Computed values

Crystal & Case & Method & Remark & Result \\
\hline
interstitial O in amorphous In-Ga-Zn oxide (In:Ga:Zn = 1:1:4) & mean over sites & HSE06 (relaxed in HSE06) & a learned potential made the glass; not checked against measurements, and a related check on crystals missed & transition level ε(0/-1) measured down from the CBM 0.69 eV; transition level ε(0/-2) measured from the VBM 1.36 eV; transition level ε(0/-1) measured from the VBM 1.73 eV; transition level ε(-1/-2) measured down from the CBM 1.41 eV; transition level ε(-1/-2) measured from the VBM 1.01 eV \\
F-doped amorphous In-Ga-O (one F_O, In:Ga = 1:1) & O site with d(O–Ga) = 1.83 Å and d(O–In) = 2.11, 2.16 Å in the defect-free cell & DD-PBE0 & a learned potential made the glass; not checked against measurements; one site in one model; includes a lasting rearrangement of the glass & transition level ε(+1/-1) measured down from the CBM -0.12 eV \\
vacant O site in amorphous InGaZnO4 (270 K/ps quench) & 168-atom model no. 8 & HSE06 & a learned potential made the glass; not checked against measurements; the RPA puts such levels lower in energy; corrected for the glass's own relaxation & CTL (+2/0) depth from the CBM, most stable site at each charge -0.03 eV \\
N_O defect in a-In-Ga-Zn-O with a cation ratio of In:Ga:Zn = 2:3:1 & O site coordinated by one Ga (1.91 Å), two Zn (1.95, 1.98 Å) and one In (2.20 Å) in the pristine host & r²SCAN & a learned potential made the glass; not checked against measurements, and a related check on crystals missed; a single hole may be bound too weakly; one site in one model; includes a lasting rearrangement of the glass & transition level ε(+1/0) measured down from the CBM 0.86 eV; transition level ε(+1/0) measured from the VBM 0.73 eV \\
amorphous In2O3 with one O atom replaced by N & site: O, original coordination: 4 In (2.12, 2.13, 2.26, 2.36 Å) & HSE06 (relaxed in HSE06) & a learned potential made the glass; not checked against measurements, and a related check on crystals missed; the RPA puts such levels lower in energy; one site in one model & transition level ε(+1/-1) measured down from the CBM 0.50 eV \\
N-doped amorphous Ga-Zn-O (one N_O, Ga:Zn = 1:5) & O site originally coordinated by Ga (1.82 Å) and three Zn (1.94, 2.07 and 2.11 Å) & HISS & a learned potential made the glass; not checked against measurements, and a related check on crystals missed; one site in one model; includes a lasting rearrangement of the glass & transition level ε(+1/-1) measured down from the CBM 1.40 eV; transition level ε(+1/-1) measured from the VBM 2.06 eV \\
O_i defect in amorphous In-Ga-Zn oxide, cation ratio In:Ga:Zn = 2:1:2 & at a site where it rests at charge 0 as a peroxide ion, with O bonded to Ga at 1.88 Å, Zn at 2.01 Å, and O bonded to In at 2.12 Å, Zn at 2.16 Å, In at 2.50 Å & HSE06 (relaxed in HSE06) & a learned potential made the glass; not checked against measurements, and a related check on crystals missed; the RPA puts such levels lower in energy; one site in one model & transition level ε(0/-2) measured down from the CBM 0.85 eV \\
interstitial O2 molecule in amorphous In-Ga-Zn oxide (In:Ga:Zn = 2:1:1) & site by a void, relaxed structure for q = 0: triplet O2, r(O–Zn) = 2.49 Å at one end, no O–metal bond at the other & HISS & a learned potential made the glass; not checked against measurements, and a related check on crystals missed; one site in one model & transition level ε(0/-2) measured down from the CBM 0.88 eV; transition level ε(0/-1) measured down from the CBM 1.10 eV; transition level ε(-1/-2) measured down from the CBM 0.66 eV \\
interstitial O in amorphous In-Zn oxide (In:Zn = 5:1) & at a site where it rests at charge 0 as a peroxide ion, with O bonded to In at 2.19 Å, In at 2.20 Å, In at 2.64 Å, and O bonded to In at 2.13 Å, In at 2.29 Å & r²SCAN & a learned potential made the glass; not checked against measurements, and a related check on crystals missed; a single hole may be bound too weakly; one site in one model & transition level ε(-1/-2) measured down from the CBM 0.12 eV; transition level ε(-1/-2) measured from the VBM 0.82 eV \\
Cl on O's site in amorphous In-Ga-Zn oxide (In:Ga:Zn = 3:2:1) & at an O site originally bonded to Ga at 1.88 Å, Ga at 1.89 Å, In at 2.25 Å, In at 2.29 Å & HSE06 (relaxed in HSE06) & a learned potential made the glass; not checked against measurements; one site in one model & transition level ε(+1/-1) measured down from the CBM -0.22 eV \\
a-In-Ga-O (In:Ga = 1:5) containing an O_i defect & at a site where it rests at charge 0 as a peroxide ion, with O bonded to Ga at 1.88 Å, Ga at 1.96 Å, and O bonded to Ga at 1.87 Å & r²SCAN & a learned potential made the glass; not checked against measurements, and a related check on crystals missed; the RPA puts such levels lower in energy; one site in one model & transition level ε(0/-2) measured down from the CBM 1.04 eV \\
N_O defect in a-In-Ga-Zn-O with a cation ratio of In:Ga:Zn = 1:4:1 & O site, first coordination shell in the undefected structure: 3 Ga at 1.80, 1.81, 2.03 Å & HSE06 (relaxed in HSE06) & a learned potential made the glass; not checked against measurements, and a related check on crystals missed; one site in one model & transition level ε(0/-1) measured down from the CBM 0.62 eV; transition level ε(0/-1) measured from the VBM 2.28 eV \\
self-trapped holes (a peroxide at charge +2) in amorphous In-Ga-Zn oxide (In:Ga:Zn = 3:1:2) & on atoms within a few Å of an O site at the top of the valence band, originally bonded to Ga at 1.86 Å, Zn at 1.98 Å, Zn at 2.16 Å, In at 2.21 Å & r²SCAN & a learned potential made the glass; not checked against measurements, and a related check on crystals missed; a single hole may be bound too weakly; one site in one model; the holes would rather be in the valence band & transition level ε(+2/+1) measured down from the CBM 1.12 eV; transition level ε(+2/+1) measured from the VBM -0.04 eV \\